Calculated properties

Q: What does DFT (r2SCAN) give for a Zn atom (with a share of the trapped electrons; neighbours O at 1.92, 1.96 and 2.01 Å; nearest metal In at 2.63 Å; 2.15 Å from the defect) at an O vacancy holding one H (charge -1; as H on metal; the missing O was bonded to 2 In and 1 Zn; nearest metals In at 1.9 Å, Zn at 2.2 Å, In at 2.2 Å, Ga at 3.3 Å and Ga at 3.6 Å) in amorphous InGaZnO4 (a-InGaZnO4) (remark: such values missed their lab check; a learned potential made the glass; it may ionize in a larger cell; metals trap two of the electrons, and in HSE06 such forms are almost never as stable as charge +1; includes a lasting rearrangement of the glass)?
A: The ⁶⁷Zn quadrupole coupling constant (C_Q) is -16.0 MHz and the asymmetry parameter of the nuclear quadrupole interaction is 0.59.

Task: estimate the HSE06 on r2SCAN geometries result for a Zn atom (bonded to 4 O; 3.54 Å from the defect) at an O vacancy holding one H (charge -1; as H on metal; the missing O was bonded to 2 In and 2 Zn; nearest metals Zn at 1.8 Å, In at 2.0 Å, Zn at 2.3 Å, In at 2.7 Å and In at 3.7 Å) in amorphous InGaZnO_x (In/Ga/Zn molar ratio 5/1/6) (remark: such values missed their lab check; a learned potential made the glass; it may ionize in a larger cell; metals trap two of the electrons, and in HSE06 such forms are almost never as stable as charge +1).
Answer: ⁶⁷Zn quadrupole coupling constant (C_Q) 13.7 MHz

Q: What does DFT (r2SCAN) give for a Zn atom (bonded to 4 O at 1.97 to 2.17 Å) in amorphous InGaZnO_x (In/Ga/Zn molar ratio 1/3/6) (sample 2, generated by quenching, no defect introduced) (remark: such values missed their lab check; a learned potential made the glass)?
A: The ⁶⁷Zn quadrupole coupling constant (C_Q) is -24.9 MHz and the asymmetry parameter of the nuclear quadrupole interaction is 0.65.